First-principles data

DD-PBE0 run on F interstitial in an amorphous In-Ga mixed oxide (In:Ga = 1:2 by moles of metal), site occupied as fluoride at defect charge -1, F shared by two Ga cations 1.91 and 2.29 Å away, electron chemical potential at the CBM, ½F2 reference state (remark: a learned potential made the glass; not checked against measurements; one site in one model) finished: formation energy of the defect in the -1 charge state = -3.76 eV
HSE06 run on O vacancy in the vicinity of the a-InGaZnO4/a-SiO2 interface, interface 2, depth 3.0 Å into a-SiO2, first shell of 2 Si, Fermi energy at the a-InGaZnO4 VBM, molecular O2 as reference (remark: one site in one model; not converged with the cell's size; not checked against measurements) finished: formation energy, charge state +2 = -2.45 eV
r²SCAN+rVV10//rev-vdW-DF2 run on CCHC(O)CCHC adsorbed on Mo(110) (remark: the same calculation in rev-vdW-DF2 missed its lab check) finished: formation energy relative to CH4(g), H2O(g) and H2(g) = 5.93 eV
rev-vdW-DF2 run on Ta(CH3)NCl2 on N-terminated ε-TaN(10-11) (remark: this method missed its lab check) finished: formation energy referenced to solid Ta and gas-phase CH4, HCl, NH3 and H2 = -5.19 eV
HSE06 (relaxed in HSE06) run on one F atom replacing one O atom in a-InGaZnO4 cooled at a rate of 3 K ps⁻¹, nearest neighbors of the original O atom: Ga (1.85 Å), Zn (1.97 Å), Zn (2.14 Å), In (2.21 Å), EF = EC, vs. ½F2 and ½O2 (remark: a learned potential made the glass; not checked against measurements; one site in one model; includes a lasting rearrangement of the glass) finished: formation energy of the defect in the -1 charge state = 1.00 eV
r²SCAN+rVV10//rev-vdW-DF2 run on NH2 adsorbed on Ir(111) precovered with 7.8 O per nm², 1.03 nm² cell (remark: the same calculation in rev-vdW-DF2 missed its lab check on clean surfaces) finished: formation energy w.r.t. NH3(g) + H2(g) = 0.28 eV, adsorption energy difference from the bare surface (positive if weaker) = 0.88 eV
optB88-vdW//rev-vdW-DF2 run on Ru(dmbd)(CO)2 adsorbed on Ru(0001), dmbd: 2,3-dimethylbutadiene (remark: the same calculation in rev-vdW-DF2 missed its lab check) finished: energy of formation from Ru(s), CH4(g), H2O(g) and H2(g) = 6.18 eV
r²SCAN run on Cl on O's site in amorphous In-Zn oxide (In:Zn = 5:1), at an O site originally bonded to Zn at 1.90 Å, In at 2.09 Å, In at 2.22 Å, Fermi level at the conduction band minimum, against ½Cl2 and ½O2 (remark: a learned potential made the glass; not checked against measurements; one site in one model) finished: formation energy of the defect in the +1 charge state = 0.46 eV
r²SCAN run on oxygen interstitial close to the amorphous HfO2/amorphous InGaZnO4 interface, 0.5 Å into the amorphous HfO2 from interface 1, bonded to 1 O + 1 Zn at charge +2, bonded to 1 Hf + 1 In + 1 Zn at charge -2, Fermi level at the VBM of amorphous InGaZnO4, against O2 molecules (remark: one site in one model; its depth differs with its charge; not checked against measurements) finished: formation energy, charge state +1 = 0.25 eV, formation energy, charge state -1 = 1.89 eV
HSE06 run on vacant N site near the boundary between SiO2 and GaN(1-100), 0.6 Å into the GaN from interface 2, at a site bonded to 3 Ga + 1 Si, Fermi level at the VBM of GaN, against N2 molecules (remark: one site in one model; not checked against measurements) finished: formation energy, charge state -1 = 6.95 eV
HISS run on nitrogen incorporated in place of oxygen in an amorphous Ga-Zn-O network (Ga-to-Zn ratio of 1 to 5), O site initially coordinated by four Zn (1.93, 1.95, 1.95, 2.02 Å), Fermi level at the CBM, chemical potentials from ½N2 and ½O2 (remark: a learned potential made the glass; not checked against measurements, and a related check on crystals missed; a single hole may be bound too weakly; one site in one model) finished: formation energy of the defect in the 0 charge state = 4.91 eV
RPBE//rev-vdW-DF2 run on Sc(CH3NCH2)(N(CH3)2)2(ad) on the (111) face of Al3Sc ending in a mixed Al–Sc layer (remark: the same calculation in rev-vdW-DF2 missed its lab check) finished: energy of formation from Sc(s), CH4(g), NH3(g) and H2(g) = 5.65 eV
HSE06 run on V_O near an interface of HfO2/SiO2/Si(001), 4.5 Å into the amorphous HfO2 from interface 2, the first interface of SiO2 with HfO2, at a site bonded to 3 Hf, Fermi level at the VBM of Si, against O2 molecules (remark: one site in one model; not checked against measurements) finished: formation energy, charge state 0 = 6.27 eV
r²SCAN+rVV10//rev-vdW-DF2 run on CH3CH2C adsorbed on the Si-terminated C54 TiSi2(111) surface (remark: the same calculation in rev-vdW-DF2 missed its lab check) finished: formation energy w.r.t. CH4(g) + H2(g) = 2.70 eV
rev-vdW-DF2 run on iPr-amd adsorbed on Ni/Si-terminated NiSi(111), iPr-amd: N,N'-diisopropylacetamidinate (remark: this method missed its lab check) finished: formation energy relative to CH4(g), NH3(g) and H2(g) = 4.59 eV
HISS run on O vacancy in the vicinity of the a-SiO2/a-Al2O3 interface, a-Al2O3, 5.4 Å from interface 2, 2-Al-bonded site, EF at a-Al2O3 VBM, chemical potential from the O2 molecule (remark: one site in one model; not checked against measurements) finished: formation energy, charge state +1 = 1.86 eV, formation energy, charge state 0 = 6.13 eV
DD-PBE0 run on molecule of O2 occupying an interstice in an amorphous oxide of Ga and Zn in the atomic ratio 1:2, void-adjacent site where it sits as triplet O2 in charge state 0, neither O bonded to a metal, EF at the CBM, relative to O2 gas (remark: a learned potential made the glass; not checked against measurements, and a related check on crystals missed; without dispersion; one site in one model) finished: formation energy of the defect in the 0 charge state = 0.18 eV, formation energy of the defect in the -1 charge state = -0.94 eV
rev-vdW-DF2 run on AlH(CH2CHCH2) adsorbed on the Al/Ir-terminated IrAl(110) surface (remark: this method missed its lab check) finished: formation energy relative to Al(s), CH4(g) and H2(g) = 0.77 eV
HSE06 run on interstitial H at the interface between SiO2 and Si0.75Ge0.25(001) strained to the Si lattice, 1.0 Å into the Si0.75Ge0.25 from interface 2, bonded to 1 O at charge +1, bonded to 1 Si at charge -1, Fermi level at the VBM of Si0.75Ge0.25, against H2 molecules (remark: one site in one model; probably a metastable form; not checked against measurements) finished: formation energy, charge state 0 = 1.55 eV
optB88-vdW//rev-vdW-DF2 run on AlH2(N(CH3)3) on the Al-terminated Al3Ta(110) surface (remark: the same calculation in rev-vdW-DF2 missed its lab check) finished: energy of formation from Al(s), CH4(g), NH3(g) and H2(g) = 1.17 eV
rev-vdW-DF2 run on HCOO on Rh(111) (remark: this method missed its lab check) finished: formation energy relative to H2O(g), CH4(g) and H2(g) = 1.13 eV
HSE06 (relaxed in HSE06) run on interstitial F in amorphous In-Ga-Zn oxide (In:Ga:Zn = 2:3:1), at a site where it rests at charge -1 as a fluoride ion, with F bonded to Ga at 1.91 Å, Zn at 2.02 Å, Zn at 2.05 Å, Fermi level at the conduction band minimum, against ½F2 (remark: a learned potential made the glass; not checked against measurements; one site in one model; the glass itself moved as HSE06 relaxed it) finished: formation energy of the defect in the -1 charge state = -3.38 eV
DD-PBE0 run on F interstitial in amorphous In-Ga-Zn-O (In:Ga:Zn = 2:1:2), site where it relaxes to a fluoride ion in the -1 charge state, d(F–Zn) = 2.07 Å, d(F–In) = 2.12, 2.48 Å, EF = EC, μ_F = ½E(F2) (remark: a learned potential made the glass; not checked against measurements; one site in one model) finished: formation energy of the defect in the -1 charge state = -3.36 eV
r²SCAN+rVV10//rev-vdW-DF2 run on cyclo[CH(SiCl2)CHCHCHCH] adsorbed on Si-terminated HfSi(210) (axes b < c < a) (remark: the same calculation in rev-vdW-DF2 missed its lab check) finished: energy of formation from HCl(g), SiH4(g), CH4(g) and H2(g) = 2.71 eV